DFT results

Si₅C₄Sn (No. 160), external pressure of 1.5 GPa
functional: rev-vdW-DF2
near-Fermi-level density of states (DOS, window half-width ≈ 0.2 eV): 0.209 states/eV per atom

Na₂HCl (No. 166), under biaxial strain of -1% in the (101̄0) plane
functional: DFT-PBEsol
atomic volume: 17.9 Å³/atom

WSeTe, 2D form
functional: Stillinger-Weber (force field)
average in-plane Young's modulus of the sheet: 102.2 N/m

Na₆Cr₂O₈BrCl (No. 99), cell parameters taken from Ag₆Cr₂O₈BrCl
functional: DFT (LDA)
remark: doubtful
directionally averaged hole effective mass (harmonic mean): 4.391 mₑ